Task: estimate the r²SCAN+rVV10 result for thiophene adsorbed on amorphous Si3N4 with 4.3 NH2 and 4.3 NH per nm² (1.16 nm² cell) (remark: not checked against measurements; one patch of a glass that a learned potential made; the slab has a lower form).
Answer: molecular E_ads, negative for exothermic adsorption -0.55 eV

Q: What does RPBE//r²SCAN+rVV10 give for the reaction B(CH3)3(g) → B(CH3)2* + CH3* (dissociative adsorption; B(CH3)2 goes to the C atom and CH3 to the Si atom) at an atom of a step's edge and a top atom bonded to it (bare C and bare Si) on otherwise hydrogen-terminated 4H-SiC(0001) surface with steps one bilayer high (2.62 nm² slab cell) (remark: r2SCAN+rVV10 missed its lab check on barriers)?
A: The activation barrier from the adsorbed state is 0.35 eV, the relative energy of the transition state (zero = separated reactants) is 0.63 eV, the activation energy for the back reaction is 1.76 eV and the ΔE‡_overall, largest rise from any state to a subsequent one is 0.63 eV.

Q: What does r²SCAN+rVV10 give for H2 adsorbed on a free sheet of graphene (coverage 0.77 per nm², intact)?
A: The binding energy to the surface (negative if bound) is -0.05 eV.

Task: estimate the HSE06 (partly with r²SCAN force constants) + T-matrix and Boltzmann transport result for Ca substituting for Mg (CaMg) in MgO (space group Fm-3m, cubic) (charge q = 0, n_def = 1×10²⁰ cm⁻³) (remark: the same calculation in r2SCAN missed its lab check).
Answer: average phonon-defect scattering rate at 2 THz due to the mass difference only 0.042 ns⁻¹, average phonon-defect scattering rate at 3 THz due to the mass difference only 0.25 ns⁻¹, average phonon-defect scattering rate at 4 THz due to the mass difference only 1.1 ns⁻¹, average phonon-defect scattering rate at 6 THz due to the mass difference only 15 ns⁻¹, average phonon-defect scattering rate at 8 THz due to the mass difference only 48 ns⁻¹ and average phonon-defect scattering rate at 12 THz due to the mass difference only 12 ns⁻¹

Q: What does rev-vdW-DF2 give for the band of the C-H stretch of CH2 bonded to C and three Ru (the higher in wavenumber of 2 such; one mode per cell) at the reacting site before the step Et* + H* → C2H6 (earlier: C2H6 dissociates at a bond to H) on clean (0001) surface of ruthenium (lateral cell size 1.0 nm²) (remark: such values missed their lab check in r2SCAN+rVV10)?
A: The ω_harm is 2332 1/cm.

Q: What does transition-state theory on r²SCAN+rVV10 give for the reaction HfCl4 → HfCl3* + Cl* at a full inhibitor layer of acetic acid (bound by AcOH → C2H3O2* + H*; 3.2 per nm²) on bare C54-TiSi2(001) slab (1.57 nm² supercell, gas pressure 10 Pa) (remark: not checked against measurements; from a constrained structure, not a true saddle; the slab has a lower form; with estimated vibrations)?
A: The Arrhenius activation energy for reaction from the adsorbed state (250 °C) is 0.59 eV, the log₁₀ of the Arrhenius prefactor for the surface reaction starting from the adsorbed state, in s⁻¹, at 250 °C is 13.1, the log10(k/s⁻¹) from the adsorbed state at 250 °C is 7.5, the base-10 logarithm of the reverse rate coefficient in s⁻¹ at 250 °C is 9.8 and the log10(r_fwd / s⁻¹) per site at 250 °C, reverse reaction neglected is 4.1.

Task: estimate the transition-state theory on optB88-vdW//r²SCAN+rVV10 result for the reaction O-H* + Ti(NMe2)4 → O-Ti(NMe2)3* + HNMe2 (Ti(NMe2)4 = tetrakis(dimethylamido)titanium) at a full inhibitor layer of acetic acid (bound by AcOH + OH* → C2H3O2* + H2O; 3.4 per nm²) on amorphous SiO2 film surface with an areal OH density of 4.1/nm² (1.45 nm² supercell, gas pressure 10 Pa) (remark: not checked against measurements; from a constrained structure, not a true saddle; one patch of a glass that a learned potential made; the slab has a lower form; with estimated vibrations).
Answer: lg(r_net / s⁻¹) per site, competing pathways excluded, T = 150 °C -5.9, lg(r_net / s⁻¹) per site, competing pathways excluded, T = 250 °C -5.7 and lg(r_net / s⁻¹) per site, competing pathways excluded, T = 350 °C -5.6

Task: estimate the r²SCAN molecular dynamics result for the recoil ejection of O from the surface of bare α-Al2O3(0001) (O sitting 0.14 Å below the top atom, 3-fold coordinated to substrate Al, one run after a 14.14 eV kick straight out along the normal, lateral cell area 1.37 nm², 0 K).
Answer: out-of-plane kinetic energy of the oxygen atom at 39.6 fs 2.97 eV, out-of-plane kinetic energy of the oxygen atom at 47.93 fs 2.29 eV, out-of-plane kinetic energy of the oxygen atom at 58.55 fs 1.77 eV, out-of-plane kinetic energy of the oxygen atom at 69.98 fs 1.48 eV and out-of-plane kinetic energy of the oxygen atom at 81.94 fs 1.32 eV

Task: estimate the ωB97M-V//ωB97X-D3(BJ) result for gaseous TaCl5(NH3) (name: amminepentachlorotantalum) (remark: not checked against measurements; far from the other functionals).
Answer: vertical ionization potential 10.73 eV

Q: What does HSE06 on r²SCAN+rVV10 geometries give for nitrogen-doped polar orthorhombic HfO2 (space group Pca2_1), N on 3.12% of anion sites, compensating V_O on 1.56% of O sites ((111) film, ε_biaxial = -2%, Hf32O61N2 per cell) (remark: not checked against measurements)?
A: The computed band gap (counting any defect levels) is 4.85 eV.

Q: What does r²SCAN + a Boltzmann size-effect model give for SrPd5 (space group P6/mmm) ((11-20) top surface, current along [0001], single crystal with fully diffuse surfaces) (remark: not checked against measurements; its bulk resistivity comes from a calculation that missed its lab check)?
A: The film resistivity ρ at t = 5 nm, T = 295 K is 22.1 micro-ohm cm, the film resistivity ρ at t = 10 nm, T = 295 K is 19.6 micro-ohm cm and the film resistivity ρ at t = 20 nm, T = 295 K is 18.3 micro-ohm cm.

Task: estimate the r²SCAN+rVV10 result for H-adatom-decorated Mo_W in isolated 1L 2H-WSe2.
Answer: charge state with the lowest formation energy at midgap EF 0.00 e